Calculations on a vacancy–Al defect pair (Va$_{\mathrm{Si}}$–Al$_{\mathrm{Si}}$) in Si (charge 0, spin 1/2, about C2h symmetry, nucleus: Si with 4 Si at 2.36 to 2.39 Å, 4.0 Å from the atom with the most spin, mean of 2 alike) with PBEsol on HSE06 geometries (remark: sensitive to the k-mesh) yield a net spin on the atom (in its Voronoi cell) of 0.011 electrons.
With PBEsol on HSE06 geometries, we obtain for B on Ge's site next to interstitial H in zinc-blende SiGe in F-43m (an ordered alloy, charge -1, spin 1/2, about C3v symmetry, nucleus: Ge with 4 Si at 2.40 to 2.41 Å, 5.87 Å from the atom with the most spin, mean of 3 alike) (remark: this charge is never the stable one; probably depends on the cell's size) a net spin on the atom (in its Voronoi cell) of 0.014 electrons.
With PBEsol on HSE06 geometries, we obtain for a Ti-for-Ga substitution (Ti$_{\mathrm{Ga}}$) in GaN (charge 0, spin 1/2, about Cs symmetry, nucleus: Ti with 4 N at 1.99 to 2.04 Å, part of the defect and with the most spin) a net spin on the atom (in its Voronoi cell) of 0.621 electrons.
With PBEsol on HSE06 geometries, we obtain for a vacancy–vacancy defect pair (Va$_{\mathrm{Ga}}$–Va$_{\mathrm{As}}$) in GaAs (charge +1, spin 1/2, about Cs symmetry, nucleus: Ga with 4 As at 2.41 to 2.51 Å, 4.6 Å from the atom with the most spin, mean of 2 alike) (remark: sensitive to the k-mesh) a net spin on the atom (in its Voronoi cell) of 0.001 electrons.
With DD-PBE0 on HSE06 geometries, we obtain for a H interstitial (H$_{\mathrm{i}}$) in baddeleyite-type HfO$_2$ (charge 0, spin 1/2, about C1 symmetry, nucleus: Hf with 7 O at 2.05 to 2.26 Å and 1 H at 2.13 Å, 2.13 Å from the atom with the most spin) (remark: this charge is never the stable one) a net spin on the atom (in its Voronoi cell) of 0.049 electrons.
With PBEsol on HSE06 geometries, we obtain for a H–C defect pair (H$_{\mathrm{i}}$–C$_{\mathrm{N}}$) in sinoite (Si$_2$N$_2$O) (charge -1, spin 1/2, about C1 symmetry, nucleus: Si with 1 O at 1.63 Å, 2 N at 1.73 to 1.75 Å and 1 C at 1.77 Å, 2.65 Å from the atom with the most spin) (remark: this charge is never the stable one) a net spin on the atom (in its Voronoi cell) of 0.029 electrons.
With r2SCAN on HSE06 geometries, we obtain for O on C's site next to P on Si's site in 4H-SiC in P63mc (4H polytype, charge +2, spin 1/2, on the hexagonal site of C and the quasi-cubic site of Si, about Cs symmetry, nucleus: Si with 4 C at 1.87 to 1.91 Å, 2.91 Å from the atom with the most spin) a net spin on the atom (in its Voronoi cell) of 0.026 electrons.
Calculations on a N–C defect pair (N$_{\mathrm{O}}$–C$_{\mathrm{O}}$) in α-quartz SiO$_2$ in P3$_2$21 (charge 0, spin 1/2, about C1 symmetry, nucleus: Si with 3 O at 1.62 to 1.64 Å and 1 C at 1.86 Å, 1.86 Å from the atom with the most spin) with r2SCAN on HSE06 geometries yield a net spin on the atom (in its Voronoi cell) of 0.017 electrons.
With DD-PBE0 on HSE06 geometries, we obtain for a Sn-for-Si substitution (Sn$_{\mathrm{Si}}$) in β-Si$_3$N$_4$ (charge -1, spin 1/2, about Cs symmetry, nucleus: Si with 4 N at 1.71 to 1.73 Å, 5.88 Å from the atom with the most spin, mean of 2 alike) (remark: this charge is never the stable one) a net spin on the atom (in its Voronoi cell) of 0.002 electrons.
Calculations on interstitial H next to interstitial H in HfZrO4 in Pc (polar orthorhombic phase, Hf and Zr in alternate (001) planes, charge -1, spin 1/2, about C1 symmetry, nucleus: Hf with 7 O at 2.06 to 2.24 Å, 6.36 Å from the atom with the most spin, mean of 2 alike) with DD-PBE0 on HSE06 geometries (remark: this charge is never the stable one) yield a net spin on the atom (in its Voronoi cell) of 0.008 electrons.
Calculations on interstitial P in zinc-blende GaP in F-43m (charge 0, spin 1/2, about Cs symmetry, nucleus: Ga with 4 P at 2.24 to 2.40 Å, 2.24 Å from the atom with the most spin) with r2SCAN on HSE06 geometries yield a net spin on the atom (in its Voronoi cell) of 0.007 electrons.
Calculations on a Ru-for-Zn substitution (Ru$_{\mathrm{Zn}}$) in ZnO (charge +3, spin 1/2, about Cs symmetry, nucleus: Ru with 5 O at 1.77 to 2.08 Å, part of the defect and with the most spin) with r2SCAN on HSE06 geometries yield a net spin on the atom (in its Voronoi cell) of 0.674 electrons.